Simulation summary

formula & space group & method & remark & formation energy from the elements [eV atom⁻¹] \\
\hline
Nb2TaPdSi4 & Pm & rev-vdW-DF2 & - & -0.36 \\
monoclinic Mg$_{5}$Cu$_{2}$O$_{7}$ & C2/m, #12 & r²SCAN & doubtful & -2.29 \\